Computed values

| crystal | system | method | remark | Cr–O nearest-neighbour bond length for charge -2 [Å] | Δr(Cr) from the lattice site, q = -2 [Å] |
|---|---|---|---|---|---|
| fluorite CeO2 | chromium dopant on a cerium site | r2SCAN meta-GGA | this charge state isn't settled | 1.76 | 0.78 |